Calculated properties

HSE06 hybrid DFT predicts that the cadmium mercury tin sulfide Cd3HgSn4S4 (Cm) (+2% uniaxial strain along [001]) has a calculated energy gap of 0.0 eV.
DFT-LDA predicts that MoP2 (molybdenum diphosphide) (C2/m) (at 6 GPa) has an electronic density of states near the Fermi level (within about 0.2 eV) of 0.201 states/eV per atom.
BEEF-vdW predicts that Mg4AuAl intermetallic (I422) has an electronic density of states near the Fermi level (within about 0.2 eV) of 0.409 states/eV per atom.
GGA-PBEsol predicts that the silver platinum fluoride Ag2PtF6 (R-3) (+2.25% shear strain between [1-100] and [0001]) has a static k value of 7.
GGA-PBEsol predicts that BaAg2ZnSn (Imm2) has a volume of 24 Å^3/atom.
HSE06 hybrid DFT gives the barium calcium bismuth oxide BaCa4Bi2O2 (Pmm2) a ΔHf of -1.8 eV per atom.
r2SCAN+rVV10 predicts that ScHfNi (P4/nmm) (on the lattice of YHfNi) has an electronic density of states near the Fermi level (within about 0.2 eV) of 0.935 states/eV per atom.
RS-DDH predicts that ScAlN2 (I41/amd) has a calculated minimum direct band gap of 2.047 eV.